DFT results

a-InGaZnO (In:Ga:Zn = 2:1:2), 11 O atoms (those within 4 Å of the defect) at interstitial H (charge -1; as H on metal; nearest metals In at 1.8 Å, In at 2.0 Å, Zn at 2.4 Å, Zn at 2.7 Å and In at 3.2 Å)
functional: DFT (r2SCAN)
remark: not checked against measurements; a learned potential made the glass; usually not the lowest form at this charge; without the cell's charged background, about 0.2 eV higher per unit of positive charge
average initial-state O 1s core-level binding energy shift relative to the same atoms in the defect-free structure: -0.12 eV